Calculated properties

compound, space group, theory, remark, ΔH_mix relative to NaLiS2 (P3m1) and NaLiSe2 (P3m1) [meV per atom]
ordered Na0.5Li0.5Se0.5S0.5, P3m1, DFT (PBE), doubtful: the cell and its end members may not have kept one structure, 11.81